Computed values

Formula; Symmetry; Case; Method; Calculated band gap E_g [eV]
PtGeSb; P21/c; -; SG4; 0.00
Sc6C2Bi3; I4/mmm; (101) surface, 8.7 Å film; PBEsol; 0.00
orthorhombic PtSbSe(0 1 0) surface; No. 31; 10.3 Å film; HSEsol; 0.00
monoclinic Rb2Se5(0 1 0) surface; No. 12; 17.0 Å film; HSE12; 1.85